DFT results

We ran DFT-PBEsol on VWN2 (space group Pmm2) and found that its average DOS within approximately ±0.2 eV of the Fermi level is 0.460 states/eV per atom, its G_H is 245.4 GPa and its Young's modulus E in the Hill approximation is 605.2 GPa.
We ran DFT-r2SCAN on CrTaN2 (space group R-3m) and found that its average DOS within approximately ±0.2 eV of the Fermi level is 0.487 states/eV per atom, its ⟨v_F⟩ is 4.961 10⁵ m/s, its spin polarisation near the Fermi level is 17.64 % and its maximum local spin moment is 2.045 μ_B.
We ran DFT-PBEsol on Cu (space group Fm-3m) (-0.8% uniaxial strain along [110]) and found that its average DOS within approximately ±0.2 eV of the Fermi level is 0.298 states/eV per atom, its ⟨v_F⟩ is 10.87 10⁵ m/s, its strain energy is 0.415 meV per atom and its uniaxial normal stress (compression negative) is -1.556 GPa.
When TiMo3Al2C2 (space group P3m1) (+1% uniaxial strain along [0001]) is calculated with DFT (LDA) (remark: doubtful: the k-mesh, or the interpolation on it, may be too coarse), the average DOS within approximately ±0.2 eV of the Fermi level is 0.387 states/eV per atom.
We ran PW91 on Ag4PdAuSn2 (space group Pm) (on the lattice of Ag4PdNiSn2) and found that its average DOS within approximately ±0.2 eV of the Fermi level is 0.295 states/eV per atom.
We ran DFT-PBEsol on monoclinic B₈CrW (space group C2/m) (+0.8% biaxial strain in the (010) plane) and found that its average DOS within approximately ±0.2 eV of the Fermi level is 0.108 states/eV per atom, its strain energy is 2.498 meV per atom and its average in-plane stress (tensile positive) is 6.336 GPa.
We ran DFT-r2SCAN on rhombohedral Al₂AuCoGa₂ (space group R3̄m) and found that its average DOS within approximately ±0.2 eV of the Fermi level is 0.486 states/eV per atom.
We ran DFT-r2SCAN on GaAlNAs (space group R3m) (+1% uniaxial strain along [0001], other dimensions held) and found that its average DOS within approximately ±0.2 eV of the Fermi level is 0.130 states/eV per atom.
When C15 V₂Zr (space group Fd3̄m) is calculated with vdW-DF, the average DOS within approximately ±0.2 eV of the Fermi level is 1.811 states/eV per atom.
We ran DFT-PBEsol on tetragonal InPPt₅ (space group P4/mmm) (-0.75% biaxial strain in the (001) plane) and found that its average DOS within approximately ±0.2 eV of the Fermi level is 0.196 states/eV per atom, its strain energy is 2.268 meV per atom and its average in-plane stress (tensile positive) is -2.986 GPa.
We ran DFT-PBE on cubic In₃La (space group Pm3̄m) (remark: doubtful) and found that its average DOS within approximately ±0.2 eV of the Fermi level is 0.565 states/eV per atom and its ⟨v_F⟩ is 4.818 10⁵ m/s.
When CuInSSe (space group R3m) is calculated with DFT-PBEsol, the average DOS within approximately ±0.2 eV of the Fermi level is 0.452 states/eV per atom and the ⟨v_F⟩ is 4.296 10⁵ m/s.